Simulation summary

Calculations on a (1 0 0)-oriented surface of orthorhombic Sc2ZrO (space group Cmmm, no. 65) (slab thickness = 9.5 Å) with r2SCAN+D3(BJ)-ATM yield a surface energy of 1.47 J/m2.

Calculations on a (0 0 1)-oriented surface of orthorhombic YbPdZn (space group Pnma, no. 62) (slab thickness = 7.8 Å) with N12 (remark: doubtful: it includes the strain energy of another functional's geometry) yield a surface energy of 1.16 J/m2.

Calculations on monoclinic In2AlGaSe3Te (space group Pm, no. 6) with r2SCAN+D3(BJ) yield a mean distance from Ga to its 4 nearest neighbours of 2.544 Å and a mean distance from Al to its 4 nearest neighbours of 2.500 Å.

With r²SCAN, we obtain for Li on the Ga site in hexagonal BaZnGa (space group P-6m2, no. 187) (1 of 8 replaced) a lattice constant a of 4.446 Å, a lattice constant c of 5.109 Å, a mean distance from the doped site to its 3 nearest neighbours of 2.820 Å and a change in volume per atom of 1.648 %.

Calculations on Pt on the Ni site in rhombohedral Sc4IrNiCu2 (space group R-3m, no. 166) (1 of 4 replaced) with GGA-PBEsol yield a density of states within about 0.4 eV of the Fermi level of 0.667 states/eV per atom.

Calculations on monoclinic SnSi (space group P2_1, no. 4) with SCAN0 yield a median energy of the optical transitions of 3.444 eV.

Calculations on tetragonal Cu4In5Sn3 (space group I-42m, no. 121) with r²SCAN yield a volume of 21.2 Å³/atom.

Calculations on tetragonal WRuNi2 (space group I4/mmm, no. 139) with GGA-PBEsol yield a volume of 12.4 Å³/atom.

Calculations on a (1 1 0)-oriented surface of tetragonal La5YAg4 (space group P4/mmm, no. 123) (slab thickness = 7.9 Å) with GGA-PBEsol yield a work function of 2.96 eV.

Calculations on a neutral N self-interstitial in tetragonal Al5N4P (space group I-4m2, no. 119) (vs. pure elements, 50 atoms/cell) with r²SCAN yield a defect formation energy of -0.06 eV.

With r²SCAN, we obtain for MnAgIn2Se2S2 (space group Fmm2) (remark: doubtful: it includes the strain energy of another functional's geometry) an energy of formation of -0.60 eV/atom.

With HSE, we obtain for a (1 0 0)-oriented surface of tetragonal SrAg2GaSi (space group I4mm, no. 107) (slab thickness = 6.7 Å) a density of states within about 0.2 eV of the Fermi level of 0.473 states/eV per atom.